crystal  symmetry  case  method  remark  surface energy [J/m²]
Cu3Al4  R3m  (11-20) surface, 5.5 Å film  r²SCAN  doubtful: the cells may differ in a second way, such as a distortion that only some of them made, so their differences needn't come from the stated change  1.15